Calculated properties

1. GaP (F-43m) with Mg on 6.25% of the Ga sites (1.5×10²¹ cm⁻³), periodic array of neutral dopants, at the undoped r2SCAN lattice: DFT (r2SCAN) (remark: not checked against measurements) average relative change in lattice parameter for an unconstrained cell 0.355 %, solute lattice expansion coefficient (linear strain per solute number density) 2.30 Å³, theoretical lattice-strain contribution to the doping-induced band gap change 0.018 eV
2. Cl-substituted CdTe (F-43m, 1.56% Cl occupancy on the Te site, 2.3×10²⁰ cm⁻³), r2SCAN+rVV10-optimized lattice of the undoped material, ordered uncharged dopants: DFT (r2SCAN) (remark: not checked against measurements) average relative change in lattice parameter for an unconstrained cell 0.043 %, solute lattice expansion coefficient (linear strain per solute number density) 1.89 Å³, theoretical lattice-strain contribution to the doping-induced band gap change -0.004 eV
3. Zr-substituted GaAs (F-43m, 3.12% Zr occupancy on the Ga site, 6.9×10²⁰ cm⁻³), neutral dopants on a regular lattice, r2SCAN cell of the dopant-free crystal: DFT (r2SCAN) average relative change in lattice parameter for an unconstrained cell 0.329 %, solute lattice expansion coefficient (linear strain per solute number density) 4.79 Å³
4. AlSb (F-43m) with Se on 1.56% of the Sb sites (2.7×10²⁰ cm⁻³), periodic array of neutral dopants, at the undoped r2SCAN+rVV10 lattice: DFT (r2SCAN) (remark: not checked against measurements) average relative change in lattice parameter for an unconstrained cell -0.089 %, solute lattice expansion coefficient (linear strain per solute number density) -3.32 Å³, theoretical lattice-strain contribution to the doping-induced band gap change -0.004 eV
5. heavily sulfur-doped BP (F-43m, 1.3×10²¹ dopant atoms/cm³ on 3.12% of the phosphorus sites), neutral dopants on a regular lattice, r2SCAN cell of the dopant-free crystal: DFT (r2SCAN) (remark: not checked against measurements) average relative change in lattice parameter for an unconstrained cell -0.028 %, solute lattice expansion coefficient (linear strain per solute number density) -0.21 Å³, theoretical lattice-strain contribution to the doping-induced band gap change -0.001 eV
6. heavily carbon-doped BAs (F-43m, 1.1×10²¹ dopant atoms/cm³ on 3.12% of the arsenic sites), neutral dopants on a regular lattice, r2SCAN cell of the dopant-free crystal: DFT (r2SCAN) (remark: not checked against measurements) average relative change in lattice parameter for an unconstrained cell -0.631 %, solute lattice expansion coefficient (linear strain per solute number density) -5.53 Å³, theoretical lattice-strain contribution to the doping-induced band gap change -0.020 eV
7. Li-substituted CdTe (F-43m, 1.56% Li occupancy on the Cd site, 2.3×10²⁰ cm⁻³), r2SCAN+rVV10-optimized lattice of the undoped material, ordered uncharged dopants: DFT (r2SCAN) (remark: not checked against measurements) average relative change in lattice parameter for an unconstrained cell -0.097 %, solute lattice expansion coefficient (linear strain per solute number density) -4.31 Å³, theoretical lattice-strain contribution to the doping-induced band gap change 0.009 eV
8. heavily manganese-doped SiGe (F-43m, 1.5×10²¹ dopant atoms/cm³ on 6.25% of the germanium sites), neutral dopants arranged periodically in an ordered alloy, cell fixed to the undoped r2SCAN cell: DFT (r2SCAN) (remark: not checked against measurements) average relative change in lattice parameter for an unconstrained cell 0.088 %, solute lattice expansion coefficient (linear strain per solute number density) 0.60 Å³, theoretical lattice-strain contribution to the doping-induced band gap change 0.004 eV
9. 3C-SiC (space group F-43m) with 1.56% of the Si atoms replaced by Pb (7.6×10²⁰ cm⁻³), neutral dopants on a regular lattice, r2SCAN cell of the dopant-free crystal: DFT (r2SCAN) (remark: not checked against measurements) average relative change in lattice parameter for an unconstrained cell 0.319 %, solute lattice expansion coefficient (linear strain per solute number density) 4.22 Å³, theoretical lattice-strain contribution to the doping-induced band gap change 0.006 eV
10. Pb-substituted GaN (P63mc, Ga-site dopant fraction 2.78%, dopant concentration 1.2×10²¹ cm⁻³), neutral dopants on a regular lattice, r2SCAN cell of the dopant-free crystal: DFT (r2SCAN) (remark: not checked against measurements) average relative change in lattice parameter for an unconstrained cell 0.537 %, eigenstrain along the c axis 0.619 %, strain normal to the c axis if the cell were allowed to relax 0.496 %, solute lattice expansion coefficient (linear strain per solute number density) 4.40 Å³, theoretical lattice-strain contribution to the doping-induced band gap change -0.112 eV
11. Sc-doped InGaZnO₄ (R3m, 11.1% of Zn sites substituted, 1.4×10²¹ cm⁻³), crystal with layered Ga/Zn ordering, ordered array of neutral dopants, undoped r2SCAN cell: DFT (r2SCAN) (remark: not checked against measurements) average relative change in lattice parameter for an unconstrained cell 0.374 %, eigenstrain along the c axis 0.430 %, strain normal to the c axis if the cell were allowed to relax 0.346 %, solute lattice expansion coefficient (linear strain per solute number density) 2.74 Å³, theoretical lattice-strain contribution to the doping-induced band gap change -0.045 eV
12. orthorhombic MgZnO₂ (Pmc2₁) doped with Mo at 3.12% of the Zn sites, i.e. 6.6×10²⁰ Mo per cm³, ordered alloy, periodic array of neutral dopants, at the undoped r2SCAN lattice, site symmetry 1: DFT (r2SCAN) (remark: not checked against measurements; another form is close in energy, and other methods may prefer it) average relative change in lattice parameter for an unconstrained cell 0.177 %, lattice strain along a if the cell were freed 0.589 %, free-cell lattice strain along b 0.345 %, eigenstrain along the c axis -0.403 %, solute lattice expansion coefficient (linear strain per solute number density) 2.67 Å³, theoretical lattice-strain contribution to the doping-induced band gap change -0.003 eV
13. heavily bromine-doped ZnTe (F-43m, 1.1×10²¹ dopant atoms/cm³ on 6.25% of the tellurium sites), r2SCAN+rVV10-optimized lattice of the undoped material, ordered uncharged dopants: DFT (r2SCAN) (remark: not checked against measurements; rough, as the carriers share unlike valleys) average relative change in lattice parameter for an unconstrained cell 0.209 %, solute lattice expansion coefficient (linear strain per solute number density) 1.88 Å³, theoretical lattice-strain contribution to the doping-induced band gap change -0.032 eV
14. MoTe₂ (2H polytype, P63/mmc) containing 5.4×10²⁰ Tc atoms per cm³ on 4.17% of its Mo lattice sites, bulk layered crystal, periodic array of neutral dopants, at the undoped r2SCAN+rVV10 lattice, site symmetry mm2: r²SCAN+rVV10 (remark: not checked against measurements; another form is close in energy, and other methods may prefer it) average relative change in lattice parameter for an unconstrained cell 0.009 %, eigenstrain along the c axis -0.072 %, strain normal to the c axis if the cell were allowed to relax 0.050 %, solute lattice expansion coefficient (linear strain per solute number density) 0.17 Å³, theoretical lattice-strain contribution to the doping-induced band gap change -0.005 eV
15. ZnSe (F-43m) with Br on 1.56% of the Se sites (3.4×10²⁰ cm⁻³), periodic array of neutral dopants, at the undoped r2SCAN lattice: DFT (r2SCAN) (remark: not checked against measurements) average relative change in lattice parameter for an unconstrained cell 0.224 %, solute lattice expansion coefficient (linear strain per solute number density) 6.53 Å³, theoretical lattice-strain contribution to the doping-induced band gap change -0.029 eV
16. diamond (Fd-3m) with As on 3.12% of the C sites (5.5×10²¹ cm⁻³), periodic array of neutral dopants, at the undoped r2SCAN lattice: DFT (r2SCAN) average relative change in lattice parameter for an unconstrained cell 2.253 %, solute lattice expansion coefficient (linear strain per solute number density) 4.06 Å³
17. heavily doped Si (Fd-3m) with Se substituting for 0.781% of the host atoms (3.9×10²⁰ cm⁻³), neutral dopants on a regular lattice, r2SCAN cell of the dopant-free crystal: DFT (r2SCAN) average relative change in lattice parameter for an unconstrained cell 0.048 %, solute lattice expansion coefficient (linear strain per solute number density) 1.25 Å³
18. Al-substituted CdTe (F-43m, 1.56% Al occupancy on the Cd site, 2.3×10²⁰ cm⁻³), r2SCAN+rVV10-optimized lattice of the undoped material, ordered uncharged dopants: DFT (r2SCAN) (remark: not checked against measurements) average relative change in lattice parameter for an unconstrained cell 0.033 %, solute lattice expansion coefficient (linear strain per solute number density) 1.47 Å³, theoretical lattice-strain contribution to the doping-induced band gap change -0.003 eV
19. Se-substituted InSb (F-43m, 6.25% Se occupancy on the Sb site, 9.0×10²⁰ cm⁻³), r2SCAN+rVV10-optimized lattice of the undoped material, ordered uncharged dopants: DFT (r2SCAN) (remark: not checked against measurements; rough, as the carriers share unlike valleys) average relative change in lattice parameter for an unconstrained cell -0.008 %, solute lattice expansion coefficient (linear strain per solute number density) -0.09 Å³, theoretical lattice-strain contribution to the doping-induced band gap change 0.001 eV
20. O-substituted BP (F-43m, 1.56% O occupancy on the P site, 6.7×10²⁰ cm⁻³), neutral dopants in a periodic supercell, lattice constants fixed at the undoped r2SCAN values, 3m site symmetry: DFT (r2SCAN) (remark: not checked against measurements) average relative change in lattice parameter for an unconstrained cell -0.142 %, solute lattice expansion coefficient (linear strain per solute number density) -2.13 Å³, theoretical lattice-strain contribution to the doping-induced band gap change -0.006 eV